Formula; Symmetry; System; Theory; Remark; Isotropic ¹⁷⁷Hf hyperfine coupling a [MHz]; Axial ¹⁷⁷Hf hyperfine coupling b (A∥ = a + 2b) [MHz]
monoclinic HfO2; P21/c; N on O's site next to Ti on Hf's site, charge 0, spin 1/2, on the O site with 3 Hf at a mean 2.08 Å, about C1 symmetry, nucleus: Hf with 6 O at 2.02 to 2.27 Å and 1 N at 2.22 Å, 2.22 Å from the atom with the most spin; DD-PBE0 on HSE06 geometries; "hardly checked against measurements for such a metal; this charge is never the stable one; the isotropic part lacks core polarization"; -15.9; -0.54